Compound	Symmetry	Functional	Result
Ba₂Si	Pnma, No. 62	r2SCAN with spin–orbit coupling	spin splitting of the valence band 0.00 meV; VB spin-splitting coefficient α 0.00 eV Å; spin-orbit-induced spin splitting in the conduction band 0.00 meV; linear spin-splitting coefficient of the conduction band 0.00 eV Å
KRaCl3	R-3	r2SCAN with spin–orbit coupling	spin splitting of the valence band 0.00 meV; VB spin-splitting coefficient α 0.00 eV Å; spin-orbit-induced spin splitting in the conduction band 0.00 meV; linear spin-splitting coefficient of the conduction band 0.00 eV Å
BaBi₂S₄	P6̄, No. 174	r2SCAN with spin–orbit coupling	spin splitting of the valence band 1 meV; spin-orbit-induced spin splitting in the conduction band 16 meV
PtSO₄	Ibam, No. 72	r2SCAN with spin–orbit coupling	spin splitting of the valence band 0.00 meV; VB spin-splitting coefficient α 0.00 eV Å; spin-orbit-induced spin splitting in the conduction band 0.00 meV; linear spin-splitting coefficient of the conduction band 0.00 eV Å